Calculated properties

crystal  case  functional  remark  free energy difference at 25 °C between the two points that fix the ωB97M-V barrier (upper minus lower) [kJ/mol]
aqueous cleavage of the Ti-N bond of Ti(NH2)3-NHTi(NH2)3 (a cluster model of a nitrogen-rich nitride of Ti) by OH⁻  with 3 extra water molecules treated explicitly, 1 mol L⁻¹ etchant, via hydrolysis  B3LYP-D4/C-PCM  this method missed its lab check; the metal has fewer neighbors than in many solids, so may react far more easily than its film; the metal may hold too few waters; ωB97M-V's barriers on metals are below measured ones; forms with a further bridge, which can be much lower, were left out  29.3